DFT results

Task: estimate the PBEsol on r²SCAN+rVV10 geometries result for a free-standing (100) slab of nonpolar orthorhombic (Pbcn) HfO₂ with 6 cation layers (indexed on a 4.9 × 5.7 × 5.2 Å cell, bare) (remark: not checked against measurements).
Answer: surface energy γ (mean of both faces) 1.93 J/m², energy difference E − Em (m: bulk monoclinic P21/c phase) 729.8 meV per cation, relative energy of the parent bulk polymorph, referenced to bulk monoclinic P21/c 133.1 meV per cation and size of the vacuum-level shift from one face to the other 0.00 eV

Task: estimate the r²SCAN on r²SCAN+rVV10 geometries result for a free-standing (100) slab of antipolar orthorhombic (Pbca) ZrO₂ with 6 cation layers (indexed on a 10.1 × 5.3 × 5.1 Å cell, 2×1 cell, bare) (remark: not checked against measurements).
Answer: surface energy γ (mean of both faces) 1.75 J/m², energy difference E − Em (m: bulk monoclinic P21/c phase) 526.2 meV per cation, relative energy of the parent bulk polymorph, referenced to bulk monoclinic P21/c 39.8 meV per cation and size of the vacuum-level shift from one face to the other 0.00 eV

Task: estimate the r²SCAN on r²SCAN+rVV10 geometries result for a free-standing (001) slab of monoclinic (P21/c) Hf₀.₅Zr₀.₅O₂ with 8 cation layers (Hf and Zr in alternate planes, with 2 × (O replaced by 2 F) on each face per 27 Å² cell) (remark: not checked against measurements).
Answer: surface energy γ (mean of both faces, relative to the crystal and free HF and H2O at 0 K) -1.10 J/m², relative energy (references: monoclinic P21/c bulk, free HF and free H₂O, 0 K) -227.8 meV per cation, relative energy of the parent bulk polymorph, referenced to bulk monoclinic P21/c 0.3 meV per cation, substitution energy per O replaced with 2 F, relative to the clean slab, with HF as reactant and H₂O as by-product (negative if exothermic) -2.303 eV and size of the vacuum-level shift from one face to the other 0.08 eV